* Mg$_{7}$WBe$_{8}$Si$_{16}$P$_{32}$ (I$\bar{4}$): r2SCAN volume per atom 18.7 Å^3/atom
* SnNb(PO4)3 (R3c), (11-20) surface: r2SCAN ionization energy 8.05 eV